{"formula": "chromium antimonate (CrSbO₄)", "sg": "I4₁md", "xc": "r²SCAN+U", "EFM − E_min (minimum over collinear and non-collinear orders) [meV per magnetic atom]": 9}
{"formula": "RbMnFeS₃", "sg": "C222₁", "xc": "DFT-r2SCAN", "EFM − E_min (minimum over collinear and non-collinear orders) [meV per magnetic atom]": 571}